DFT results

With HSE03, we obtain for trigonal BaIrSiO6 (P312) a magnetic moment per atom of 0.3 μB/atom.